First-principles data

Formula  Symmetry  Case  Theory  Remark  Result  measured
TiCoNiSi3  R3m, No. 160  -  revPBE  -  density of states N(E) averaged over approximately EF ± 0.2 eV 0.461 states/eV per atom  -
Co3In2  P-3m1  -  DFT (PBE)  not the ground state; doubtful  density of states N(E) averaged over approximately EF ± 0.2 eV 1.277 states/eV per atom  -
SnMoS4  P-3m1, No. 164  -  DFT-LDA  -  density of states N(E) averaged over approximately EF ± 0.2 eV 0.235 states/eV per atom  -
NiAuSn8  C222, No. 21  -  r2SCAN meta-GGA  -  density of states N(E) averaged over approximately EF ± 0.2 eV 0.363 states/eV per atom  -
Hg3Cd3Sb4  P-42m, No. 111  under an applied pressure of 6 GPa  DFT (PBEsol)  doubtful  density of states N(E) averaged over approximately EF ± 0.2 eV 0.292 states/eV per atom  -
BeSiN2  P-6m2, No. 187  -  DFT (PBE)  -  density of states N(E) averaged over approximately EF ± 0.2 eV 0.098 states/eV per atom  -
HgSiCSe  -  2D sheet, +3% in-plane biaxial strain  PBEsol+SOC  -  density of states N(E) averaged over approximately EF ± 0.2 eV 0.386 states/eV per atom  -
La2FeScO6  P4/mmm, No. 123  -  DFT (PBEsol)  -  density of states N(E) averaged over approximately EF ± 0.2 eV 0.391 states/eV per atom; DOS spin polarization near EF -78.01 %; largest on-site spin moment 1.903 μ_B  -
FeCdIn8  C222, No. 21  +5.4% shear deformation between [010] and [100]  LAK  -  density of states N(E) averaged over approximately EF ± 0.2 eV 0.418 states/eV per atom; DOS spin polarization near EF -21.18 %; largest on-site spin moment 2.558 μ_B  -
Nb2CO  R-3m, No. 166  -  LAK  -  density of states N(E) averaged over approximately EF ± 0.2 eV 0.265 states/eV per atom; mean magnitude of the group velocity on the Fermi surface 7.917 10⁵ m/s  -
Ag2AuSn  P3m1, No. 156  biaxial ε∥ = +1.5%, (0001) plane  DFT-LDA  -  density of states N(E) averaged over approximately EF ± 0.2 eV 0.321 states/eV per atom; mean magnitude of the group velocity on the Fermi surface 10.37 10⁵ m/s  -
Pd2Ge  P6_3/mmc, No. 194  under an applied pressure of 10 GPa  rSCAN  -  density of states N(E) averaged over approximately EF ± 0.2 eV 0.426 states/eV per atom  -
Ta2NbC3  P-62m, No. 189  fixed Ta2NbN3 cell  r2SCAN meta-GGA  -  density of states N(E) averaged over approximately EF ± 0.2 eV 0.583 states/eV per atom  -
Cu2PtNi  P3m1  -  DFT (PBE)  -  density of states N(E) averaged over approximately EF ± 0.2 eV 0.986 states/eV per atom; mean magnitude of the group velocity on the Fermi surface 3.202 10⁵ m/s; DOS spin polarization near EF -53.49 %; largest on-site spin moment 0.490 μ_B; Drude plasma energy ħω_p averaged over directions 5.622 eV; intraband plasma frequency ωp (E ∥ ab) 6.032 eV  -
TiNbAlC  P-6m2  +3% uniaxial strain along [0001], other dimensions held  DFT (PBE)  -  density of states N(E) averaged over approximately EF ± 0.2 eV 0.345 states/eV per atom  -
CaZn2  P6/mmm  +2% biaxial strain in the (0001) plane  PBE+D3(BJ)  -  density of states N(E) averaged over approximately EF ± 0.2 eV 0.661 states/eV per atom; mean magnitude of the group velocity on the Fermi surface 5.680 10⁵ m/s  -
VPtSi  F-43m, No. 216  fixed VCoSi cell  DFT-LDA  -  density of states N(E) averaged over approximately EF ± 0.2 eV 1.003 states/eV per atom; mean magnitude of the group velocity on the Fermi surface 2.473 10⁵ m/s; largest on-site spin moment 0.000 μ_B; DOS spin polarization near EF 5.45 %  -
LaGa2  P6/mmm  -  r2SCAN meta-GGA  -  density of states N(E) averaged over approximately EF ± 0.2 eV 0.460 states/eV per atom; mean magnitude of the group velocity on the Fermi surface 5.218 10⁵ m/s  -
TaSi3C4  P3m1, No. 156  -  r2SCAN meta-GGA  -  density of states N(E) averaged over approximately EF ± 0.2 eV 0.292 states/eV per atom  -
MnO  C2/m  -  DFT (PBE)  -  density of states N(E) averaged over approximately EF ± 0.2 eV 0.558 states/eV per atom; DOS spin polarization near EF 8.94 %; largest on-site spin moment 3.576 μ_B  MnO (rock-salt, Fm-3m): ordered moment = 4.7 μB (for Mn)
AgAuCd2Bi2  R3m, No. 160  -  DFT (PBEsol)  -  density of states N(E) averaged over approximately EF ± 0.2 eV 0.365 states/eV per atom  -
half-Heusler MgAuSn  F-43m, No. 216  under an applied pressure of 3 GPa  DFT (PBE)  -  density of states N(E) averaged over approximately EF ± 0.2 eV 0.340 states/eV per atom; mean magnitude of the group velocity on the Fermi surface 10.07 10⁵ m/s; Drude plasma energy ħω_p averaged over directions 6.603 eV; direction-averaged resistivity scaling figure of merit (ρ0λ) 12.14 10⁻¹⁶ Ω m²  -
NbMoSe3S  -  2D sheet  DFT (PBE)  -  density of states N(E) averaged over approximately EF ± 0.2 eV 0.517 states/eV per atom  -
δ′-Ti2N  I4_1/amd, No. 141  biaxial ε∥ = -1.5%, (100) plane  DFT (PBEsol)  -  density of states N(E) averaged over approximately EF ± 0.2 eV 0.437 states/eV per atom; strain-induced change in total energy 7.826 meV/atom; mean in-plane stress σ∥ (positive = tensile) -6.262 GPa  -